epidote (Al₂Ca₂FeHO₁₃Si₃) by r2SCAN+U => net spin moment 0.00 μ_B/atom
Ti5Fe7 in P-3m1 by r²SCAN => net spin moment 0.85 μ_B/atom